Calculated properties

Formula, Symmetry, Theory, Result
BaCoOS, Cmcm, r²SCAN, electron density of states mass 5.4 m_e; effective density of conduction states at 300 K 3.1e+20 per cm³; distance to the next conduction band of its spin 0.00 eV; hole mass 4.8 m_e; hole density of states mass 6.4 m_e; effective density of valence states at 300 K 4e+20 per cm³
tetragonal LaFeSn intermetallic, P4/nmm, r²SCAN, mean Bader charge (La) 1.32 e; mean Bader charge (Fe) -0.14 e; mean Bader charge (Sn) -1.18 e